Crystal  Symmetry  Case  Theory  Computed band gap [eV]  observed
InGa3Te3S  P3m1  -  MN15  2.4  -
AlGaMgSeS2Te  P1, No. 1  -1.6% (001) biaxial strain  DFT-HSE06  2.9  -
WZrHfC2  R3m, No. 160  -  HSEsol  0.0  -
Cs2AgAuTiS4  C222  at 0.5 GPa  HISS+SOC  2.4  -
antiperovskite SnSc3C  -  -  DFT (LDA)  0.0  -
In2YTe2S2  Cm, No. 8  using the ScIn2Te2S2 cell parameters  DFT-HSE06  0.0  -
AlB2N2P  I-4m2, No. 119  under 5 GPa  vdW-DF3-opt1  1.0  -
Mg2C3  Pnnm, No. 58  -2.4% (001) biaxial strain  DSH  3.3  -
ZnY2Si  Amm2, No. 38  using the Y2ZnAl cell parameters  HSE12  0.0  -
CuNaS  P63/mmc, No. 194  -  DFT-HSE06  1.5  -
Cd4S2SeTe  Amm2  -  DFT-r2SCAN  0.8  -
ThNa2As2  P-3m1, No. 164  -  DFT-HSE06  1.8  -
WTaAl10  P312  -  HISS  0.0  -
CdLi2GeSe2Te2  Fmm2, No. 42  -  DFT-HSE06  1.4  -
PtGe2  Fm-3m, No. 225  -  HSE12s+SOC  0.0  PtGe2 (Pnnm): band gap 0 eV (metallic, no gap)
Ge3Si  R3m, No. 160  -  DFT-HSE06  1.0  -